Simulation summary

the Mo2N (fcc metal with ordered N in half of its octahedral holes)(001) / fcc Rh(111) junction (bottom layer named first, 5:15 surface-cell coincidence, residual strain ≤ 1.9%, close-packed rows at 4° to those of the preceding crystal) was studied in r²SCAN (remark: an idealized interface), where its net Bader charge per unit area of the lower Mo2N equals 2.5 e/nm² and its net Bader charge per unit area of the upper Rh equals -2.5 e/nm².